DFT results

| Formula | Symmetry | Case | Theory | Result | lab value |
|---|---|---|---|---|---|
| Er-Cr-Sn compound Er₂Cr₃Sn₅ | C2/c | - | PBE | unit cell dimension a 15.19 Å; cell length b 10.45 Å; unit-cell edge length c 6.103 Å; conventional unit cell angle β 113.5 degrees | - |
| GeSSe | C2 | ordered I212121 structure | PBEsol | unit cell dimension a 8.053 Å; cell length b 9.310 Å; unit-cell edge length c 5.590 Å; density ρ 4.042 g/cc; avg. NN distance r_NN 2.282 Å | GeSSe (α): density 4 g/cm³ |